Computed values

DFT (LDA) gives Co2HfSi2 (space group I4/mmm, No. 139) a volume per atom of 13 A^3/atom.